Simulation summary

HBr/anatase-TiO₂(001) (coverage 10.9 nm⁻², clean starting surface), 1.28 nm² supercell | r2SCAN+rVV10 (remark: a lower structure may exist; a rebuilt layer, which a real surface needn't reach; the starting surface has a lower form) | average Bader charge, before surface modification, on surface O atoms that receive 1 added H -1.16 e | mean QTAIM (Bader) atomic charge of surface O in the modified surface, 1 added H attached -1.23 e | mean O–Ti back-bond length before modification, for back bonds that stay intact, surface O bonded to 1 of the added H 1.956 Å | mean bond distance from surface O carrying 1 added H to its back-bonded Ti neighbors, intact bonds, after modification 1.995 Å
the gas-phase ligand exchange Si(CH3)3(N(CH3)2) + GeH4 → SiH(CH3)3 + GeH3N(CH3)2 | ωB97M-V//ωB97X-D3(BJ) | κ_Eckart (highest TS, 100 °C) 1 | κ_Eckart (highest TS, 200 °C) 1 | κ_Eckart (highest TS, 300 °C) 1 | κ_Eckart (highest TS, 400 °C) 1
Mg on Ti's site in amorphous Ti38B25N37, mean over sites | r2SCAN meta-GGA (remark: a learned potential made the glass) | electrons lost by Mg according to Bader charge analysis 1.69 e | atomic volume of Mg from Bader analysis 4.9 Å3 | magnetic moment on Mg 0 Bohr magnetons | nearest-neighbor distance of Mg 2.05 Å
coherent epitaxial film of Al₀.₂₅Ga₀.₇₅N on the (0001) surface of GaN, N atom (bonded to 4 Ga at 1.88 to 1.99 Å; 2.7 Å from the defect's centre; 4.3 Å into the GaN from the interface at the Ga face (0001) of GaN) at interstitial H (charge +1; 2.4 Å into the GaN from the interface at the Ga face (0001) of GaN) in a stack | HSE06 hybrid DFT (remark: one small model of the interface; the alloy is an ordered stand-in) | ground-state intrinsic atomic orbital (IAO) charge on the nitrogen atom -0.86 e